Simulation summary

compound & symmetry & system & method & computed maximum gap around the Fermi energy [eV] & computed electronic gap between occupied and empty levels [eV] \\
\hline
lithium bismuth selenide (LiBiSe$_{2}$) & R$\bar{3}$m & neutral selenium on the bismuth site, 28-atom cell & PBE+D3(BJ) & 0.729 & 0.000 \\